Simulation summary

We ran DFT (r2SCAN) on tetragonal Ba2La2O5 in P4/mmm and found that its E_f is -3.2 eV per atom.
We ran MS2 on YGe2 in I4/mmm and found that its E_f is -0.5 eV per atom.
We ran hybrid DFT (HSE06) on trigonal SrSbAsO6 in P-31m (remark: doubtful: it includes the strain energy of another functional's geometry) and found that its E_f is -1.9 eV per atom.
When monoclinic Sr3MoSe6 in C2/m is calculated with revTPSS (remark: doubtful: it includes the strain energy of another functional's geometry), the E_f is -1.2 eV per atom.
We ran DFT (PBEsol) on orthorhombic Ta2Mn2Cr3Ru in Pmmm (remark: doubtful) and found that its E_f is 0.0 eV per atom.
We ran MACE-MPA-0 (machine-learned potential) on monoclinic Ag2HgSiSSe3 in Cm and found that its E_f is -0.3 eV per atom.
When trigonal HfMoS2Te2 in P3m1 is calculated with DFT (LDA) (remark: doubtful: it includes the strain energy of another functional's geometry), the E_f is -0.8 eV per atom.
We ran SevenNet-0 (machine-learned potential) on NbMo2Ru3 in P-6m2 and found that its E_f is 0.0 eV per atom.
We ran DFT (r2SCAN) on orthorhombic ZrCrRh2 in Pmmm and found that its E_f is -0.6 eV per atom.
We ran optB88-vdW on Ti2MoPd in P4/mmm and found that its E_f is -0.5 eV per atom.
We ran DFT (LDA) on orthorhombic CsTlCu2Br4 in I222 (remark: doubtful: it includes the strain energy of another functional's geometry) and found that its E_f is -0.9 eV per atom.
We ran hybrid DFT (HSE06) on ReNi7 in Fm-3m (remark: doubtful: it includes the strain energy of another functional's geometry) and found that its E_f is 0.1 eV per atom.